Q: What does r²SCAN give for a single interstitial Be atom in a-Ta$_{40}$W$_{35}$Si$_{25}$ (largest-void insertion with ionic relaxation, mean of the per-site values) (remark: a learned potential made the glass)?
A: The magnetic moment of Be (at rest) is 0 μB and the distance from Be to its nearest atom (at rest) is 2.16 Å.

Q: What does rev-vdW-DF2//r2SCAN+rVV10 give for the reaction O-Cu(acac)* + H2 → O-CuH* + Hacac (co-reactant's ligand exchange; following O-H* + Cu(acac)2 → O-Cu(acac)* + Hacac; the grafted Cu is bonded to one O of the surface) on low-cristobalite SiO$_2$(101) with 4.9 single silanol groups per square nanometre (cell cross-section 1.63 nm² parallel to the surface) (remark: r2SCAN+rVV10 missed its lab check on barriers)?
A: The activation barrier (from the adsorbed state) is 1.06 eV, the transition-state energy (relative to the separated reactants) is 1.09 eV, the reverse barrier (from the adsorbed products) is 0.62 eV and the overall barrier (largest rise from any state to a later one, desorption included) is 1.43 eV.

Q: What does rev-vdW-DF2//r2SCAN+rVV10 give for the reaction NH2(surface) + HCl(g) → Cl(surface) + NH3(g) on GaN(0001), with NH2 on three in four of the top Ga atoms and NH3 on the rest, after replacing 8.6 NH2 per nm² by Cl (1.05 nm² cell) (remark: not checked against measurements; the polar slab has an unscreened field)?
A: The mean reaction energy (from zero up to this coverage) is -0.79 eV and the mean reaction energy (from 5.7 per nm² up to this coverage) is -0.47 eV.

Q: What does RPBE//r2SCAN+rVV10 give for the etch step *Ta + *OH + HCl(g) + H2O(g) → *Ta-Cl + H2O(g) + H2O(g) (HCl turning OH into H2O, with H2O as the proton's relay) on amorphous Ta$_2$O$_5$ with a surface OH density of 4.7 nm⁻² (one Ta whose initial Ta–O distances are 1.90, 1.90, 1.90, 2.04, 2.09, 2.10 Å, in a 1.27 nm² cell) (remark: not checked against measurements; a better way to the gas may need less; one patch of a glass that a learned potential made; the surface is metastable, as it has a lower form)?
A: The desorption energy of both gaseous products is 0.86 eV.

Task: estimate the r2SCAN on PBEsol geometries result for W on Ta's site at the 1/2⟨111⟩ 71° mixed dislocation in Ta in Im-3m (Burgers vector 1/2⟨111⟩, line along ⟨111⟩, glide plane (110), one defect per 8.5 Å of line) (remark: this method missed its lab check).
Answer: binding energy to the dislocation (positive if they attract) 0.09 eV

Task: estimate the PBEsol ΔSCF on r2SCAN+rVV10 geometries result for a Si atom (in Cl3Si; bonded to 3 Cl, and to O of the surface) of reacted SiCl4 (split into Cl3Si (on O) and Cl (on La)) on hydroxylated hexagonal La2O3(0001), with 10.0 OH per nm² (coverage 0.83 per nm²) (remark: its lab check passed, but had no case like this; one of several forms of this termination; the surface is metastable, as it has a lower form; other products may be lower; a little less sure, as it converged slowly).
Answer: core-level Si 2p3/2 binding energy (from the vacuum level of the adsorbate-free surface, calibrated to one measured line) 106.51 eV

Q: What does LAK on r2SCAN geometries give for an O atom (bonded to 2 Ga and 1 Zn; 2.83 Å from the defect) at an O vacancy with one H 3.9 Å away (charge -1; as H on metal; the missing O was bonded to 1 In and 2 Ga; the metals nearest to the vacant site are In at 1.4 Å, Ga at 1.7 Å, Zn at 2.2 Å, Ga at 2.8 Å and Zn at 3.6 Å) in amorphous In-Ga-Zn oxide (In:Ga:Zn = 1:2:1) (remark: such values missed their lab check; a learned potential made the glass; metals trap two of the electrons, and in HSE06 such forms are almost never as stable as charge +1)?
A: The quadrupole coupling C_Q of ¹⁷O is 3.80 MHz.

Task: estimate the PBE0-D3(BJ)/SMD//B3LYP-D4 result for the aqueous cleavage of the Si-Si bond of SiF$_3$-SiH$_2$BH$_3$⁻ (a cluster model of boron-doped silicon) by OH⁻ (3 added explicit waters, c(etchant) = 1 mol/L, along the associative path) (remark: this method missed its lab check; the change with temperature is unreliable; continuum solvation is poor at so high a charge).
Answer: log10 of the Eyring rate per bond in s⁻¹ (80 °C, 1 mol/L of etchant) -4.6

Task: estimate the HSE06 ΔSCF on r2SCAN geometries result for a Ga atom (neighbours O at 1.88, 1.89, 1.93 and 1.98 Å; H at 1.68 Å; nearest metal Ga at 2.78 Å; 1.68 Å from the defect) at interstitial H (charge -1; as H on metal; nearest metals Ga at 1.7 Å, Ga at 1.8 Å, Ga at 2.8 Å, Ga at 3.0 Å and Ga at 3.6 Å) in gallium zinc oxide (amorphous, 5 Ga per 1 Zn) (remark: not checked against measurements; a learned potential made the glass; usually not the lowest form at this charge; includes a lasting rearrangement of the glass; without the cell's charged background, about 0.2 eV higher per unit of positive charge).
Answer: core-level Ga 2p binding-energy shift (relative to its element's mean in the defect-free film) -0.31 eV

Q: What does r²SCAN give for monoclinic β-Ga$_2$O$_3$ (C2/m) with 4.17% of the Ga atoms replaced by Re (1.6×10²¹ cm⁻³) (neutral dopant in a periodic supercell, site coordinated by 6 O, undoped r2SCAN lattice parameters, C$_s$ site symmetry, without SOC) (remark: the same calculation in HSE06 missed its lab check; dopant states pin the Fermi level, so the carrier count is an estimate)?
A: The rise of the absorption edge (undoped host with as many electrons in rigid bands) is 0.604 eV, the optical effective mass (undoped host with as many electrons in rigid bands) is 0.350 m_e and the unscreened plasma energy (undoped host with as many electrons in rigid bands) is 1.17 eV.

Task: estimate the rev-vdW-DF2 with spin-orbit coupling result for a 1T-CaI$_2$ bilayer in the AA (AbC AbC) configuration (bottom-up stacking notation, uppercase anions) (remark: not checked against measurements).
Answer: valence band maximum relative to the vacuum above (at Γ) -6.425 eV, share of the valence band maximum on layer 1 from the bottom 50 %, share of the valence band maximum on layer 2 from the bottom 50 %, conduction band minimum relative to the vacuum above (at M) -3.085 eV, share of the conduction band minimum on layer 1 from the bottom 50 % and share of the conduction band minimum on layer 2 from the bottom 50 %

Q: What does optB88-vdW//rev-vdW-DF2 give for the reaction HCOOH* → HCO* + OH* on Ru(10-15) precovered with 1.8 (EtCp) per nm² (1.69 nm² cell) (remark: the same calculation in rev-vdW-DF2 missed its lab check on clean surfaces' barriers; the clean surface's cell may differ in width)?
A: The energy of the transition state less that on the clean surface, both relative to the gas is 0.01 eV.

Q: What does r2SCAN on HSE06 geometries give for a Mn atom occupying a Hf lattice site in hafnon (hafnium silicate) (charge +1, spin 2, about Cs symmetry, nucleus: Hf with 8 O at 2.06 to 2.38 Å, 3.9 Å from the atom with the most spin) (remark: the ground state is unsure)?
A: The net spin on the atom (in its Voronoi cell) is -0.009 electrons.

Q: What does r2SCAN-D4//ωB97X-D3(BJ) give for the gas-phase formation of CrO$_2$ClI and SiH$_2$ClI from CrO$_2$Cl$_2$ and SiH$_2$I$_2$ via ligand exchange (remark: not checked against measurements)?
A: The activation enthalpy at 298 K (from separated reactants, singlet path) is 99.8 kJ/mol.

Q: What does HSE06 on r2SCAN geometries give for an O atom (bonded to 2 Ga and 1 Zn; 2.97 Å from the defect) at interstitial H (charge -1; as H on metal; nearest metals Zn at 1.6 Å, Zn at 1.7 Å, Ga at 2.8 Å, Ga at 3.3 Å and Zn at 3.4 Å) in gallium zinc oxide (amorphous, 1 Ga per 1 Zn) (remark: such values missed their lab check; a learned potential made the glass; usually not the lowest form at this charge; includes a lasting rearrangement of the glass)?
A: The quadrupole coupling C_Q of ¹⁷O is 5.95 MHz.

Q: What does r2SCAN+rVV10 give for wurtzite ZnO with 8.33% Na and 8.33% Sc on the cation sublattice (σ = 0, single SQS configuration, Zn$_{40}$Na$_4$Sc$_4$O$_{48}$) (remark: not checked against measurements)?
A: The longitudinal sound speed along c at open circuit is 6.00 km/s.

Q: What does rev-vdW-DF2 give for the reaction Hf(NH2)CpCl2* → Hf(NH2)CpCl* + Cl* on Hf/N-terminated HfN(100)?
A: The Hf-Cl distance in the transition state (breaking bond) is 3.40 Å, the magnitude of the transition state's imaginary frequency (rigid slab) is 59 cm-1, the net Bader charge on the adsorbate in the transition state is -0.97 e and the zero-point correction to the forward barrier is -0.02 eV.

Q: What does HSE06 give for Si on Se's site in alpha-GeSe in Pnma?
A: The distance from the Si atom to its nearest neighbour, Se (charge +2) is 2.38 Å and the displacement of the Si atom from the lattice site (charge +2) is 1.12 Å.

Q: What does HSE06 (partly with r2SCAN force constants) + T-matrix give for a Mo atom occupying a Si lattice site in 4H-silicon carbide in No. 186 (quasicubic Si position in the 4H lattice, charge q = +1, 1 unpaired e⁻) (remark: not checked against measurements; the defect's scattering is probably a little low; a charged defect's resonance can depend on the cell's size; leaves out scattering by the defect's spin or reorientation; rough, as its electronic state depends on the k-points; the force constants are rough)?
A: The lowest resonant phonon-scattering frequency (sharp or broad, from the scattering phase shifts) is 4.0 THz.

Task: estimate the HISS result for a Si dangling bond (backed by three O) with added H near the interface of SiO2 on Si0.5Ge0.5(001) strained to Si (at a depth of 3.2 Å in amorphous SiO$_2$ from interface 2) (remark: one site in one model; a lower structure may be missing; the same calculation in HSE06 missed its lab check).
Answer: passivation reaction energy (negative if exothermic) exchanging atoms with H2 molecules (Fermi level at mid-gap of Si0.5Ge0.5) -2.05 eV

Task: estimate the r2SCAN molecular dynamics result for one impact of a neutral 25 eV N atom on reconstructed bare β-Si$_3$N$_4$(0001) (perpendicular impact, aimed 1.78 Å laterally from a N atom lying 0.8 Å beneath the top and 0.46 Å from a Si atom 1.9 Å beneath the top, 0 K slab) (remark: not checked against measurements; one trajectory, not a mean).
Answer: relaxed depth of the N that stays (below the host's highest atom, negative above it) -1.0 Å, number of the slab's bonds left broken (between the atoms that remain, after relaxing) 3 and number of new bonds in the slab (between the atoms that remain, after relaxing) 1

Task: estimate the PBEsol result for diffusion of the Si self-interstitial along the coincidence interface of Si-terminated CoSi2(111) with bcc Ta(110) (surface cell ratio 5:8, misorientation 24.7°, Ta strain ε1 = 0.5%, ε2 = -1.5%) (remark: the same calculation in r2SCAN missed its lab check; an idealized interface; metastable, as the host can rebuild around the defect; the defect's lowest form includes an antisite, and might come apart).
Answer: segregation energy from the same defect in bulk CoSi2 (negative if bound) -0.20 eV

Q: What does binary-encounter-Bethe (BEB) theory on G0W0 levels//ωB97X-D3(BJ) give for gaseous Co(MeCp)2 (name: bis(methylcyclopentadienyl)cobalt) (remark: not checked against measurements)?
A: The total electron-impact ionization cross section at 8 eV is 0.334 Å², the total electron-impact ionization cross section at 10 eV is 1.52 Å², the total electron-impact ionization cross section at 12 eV is 3.03 Å², the total electron-impact ionization cross section at 15 eV is 6.53 Å², the total electron-impact ionization cross section at 20 eV is 13.6 Å² and the total electron-impact ionization cross section at 30 eV is 24.1 Å².

Q: What does r2SCAN + Kubo-Greenwood on PBEsol geometries give for anti-site disordering in Al$_3$Y in No. 194 (long-range order parameter S = 0.00, with 1 fully ordered and 0 fully disordered, static lattice, directionally averaged) (remark: not checked against measurements; the lattice partly rebuilt itself on relaxing; a cell changed shape, which a film might not allow)?
A: The residual resistivity is 128 μΩ cm.

Q: What does DLPNO-CCSD(T)/CBS//B3LYP-D4 plus ωB97M-V/SMD solvation give for the aqueous cleavage of the Ge-F bond of Ge(OH)3-F by F⁻ (3 further explicit waters, etchant at 1 mol/L, associative path) (remark: this method missed its lab check)?
A: The Gibbs energy of the reactant complex relative to the separated reactants (25 °C) is 11.1 kJ/mol, the Gibbs energy of the first transition state relative to the separated reactants (Ge-F forms, 25 °C) is 25.7 kJ/mol, the Gibbs energy of the intermediate relative to the separated reactants (adduct, 25 °C) is -8.5 kJ/mol, the Gibbs energy of the second transition state relative to the separated reactants (Ge-F breaks, 25 °C) is 22.2 kJ/mol and the Gibbs energy of the product complex relative to the separated reactants (25 °C) is 11.9 kJ/mol.

Q: What does PBEsol give for the band of the antisymmetric Mo-O stretch of O bonded to Mo (one mode per cell) at the reacting site after the step Si-H* + MoO2Cl2 → Si-MoO2Cl* + HCl on dimerized Si(100) slab (2×1 reconstruction, one terminal H per dimer atom) (cell covering 1.2 square nanometres) (remark: not checked against measurements; another conformer than in r2SCAN+rVV10; the product may have lower forms; rough, from few k-points)?
A: The infrared intensity (per cell, summed over both in-plane directions) is 240 km/mol.

Task: estimate the PBEsol on r2SCAN+rVV10 geometries result for a shorted capacitor of polar (Pca21) HfO2 (001) between Zr-ended ZrB2(0001) electrodes (8 cation planes thick, AlB2-type ZrB2 strained to fit the film, abrupt single-domain model, polarization counted from cubic fluorite) (remark: not checked against measurements).
Answer: out-of-plane electric field in the film (negative if it opposes the polarization) -3.5 MV/cm

Task: estimate the rev-vdW-DF2 result for MoO$_3$ overlayer on Mo(321) (1.11 nm² of surface per periodic cell) (remark: not checked against measurements; at best metastable in rev-vdW-DF2; lies above a mixture of thinner and denser layers in rev-vdW-DF2).
Answer: mean adsorption energy per adsorbate (negative if bound) (1.8 per nm²) -7.32 eV and mean adsorption energy per adsorbate (negative if bound) (2.7 per nm²) -7.44 eV

Task: estimate the r2SCAN+rVV10 result for the reaction O-SnCl3* + H2O → O-SnCl2(OH)* + HCl (co-reactant's ligand exchange; following O-H* + SnCl4 → O-SnCl3* + HCl; the grafted Sn is bonded to one O and one OH of the surface) on hydroxylated rutile SnO2(110), with 4.7 terminal OH and 4.7 bridging OH per nm² (1.29 nm² cell) (remark: sensitive to the slab's thickness).
Answer: length of the new Sn-O bond in the product 1.96 Å

Q: What does HSE06 give for cation-anion co-doped m-ZrO$_2$ (P21/c), V on 3.12% of cation sites, N on 1.56% of anion sites (σ = 0, single SQS configuration, Zr$_{31}$VO$_{63}$N) (remark: not checked against measurements)?
A: The calculated band gap (counting any defect levels) is 4.03 eV.

Task: estimate the rev-vdW-DF2 result for HI adsorbed on Al-terminated Ni2Al3(10-11) (remark: this method missed its lab check on binding energies; some starts fell apart, so it may be short-lived).
Answer: harmonic free energy of adsorption at 10 Pa (200 °C) 0.60 eV, harmonic free energy of adsorption at 10 Pa (300 °C) 0.81 eV and harmonic free energy of adsorption at 10 Pa (400 °C) 1.02 eV

Task: estimate the r²SCAN result for zirconia in No. 29 (polar o-phase (b < c < a setting), (001)[100] shear, remaining stresses relaxed).
Answer: strain normal to the plane (at 1.4% shear strain) 0.0 %, strain normal to the plane (at 3.5% shear strain) 0.1 %, strain normal to the plane (at 5.2% shear strain) 0.2 %, strain normal to the plane (at 6.1% shear strain) 0.2 %, strain normal to the plane (at 6.5% shear strain) 0.3 % and strain normal to the plane (at 7% shear strain) 0.3 %